DFT results

a model fitted to full electron-phonon transport (PBEsol, on bands fitted to HSE06's) predicts that LiK2P (Cmcm) has a peak directionally averaged thermoelectric power factor for electrons, predicted by a model fit to full matrix elements of 3.1 μW/(cm K²).

a model fitted to full electron-phonon transport (PBEsol, on bands fitted to HSE06's) predicts that NbNaSe2 (P63/mmc) (carriers: electrons) has a peak directionally averaged thermoelectric power factor for electrons, predicted by a model fit to full matrix elements of 40 μW/(cm K²).

a model fitted to full electron-phonon transport (PBEsol, on bands fitted to HSE06's) gives hexagonal La2O3 (P-3m1) (carriers: both) a peak directionally averaged thermoelectric power factor for electrons, predicted by a model fit to full matrix elements of 4.1 μW/(cm K²).

a model fitted to full electron-phonon transport (PBEsol, on bands fitted to HSE06's, with spin-orbit coupling) gives Pb3TeI3Cl (P-3m1) (carriers: electrons) a peak directionally averaged thermoelectric power factor for electrons, predicted by a model fit to full matrix elements of 2.4 μW/(cm K²).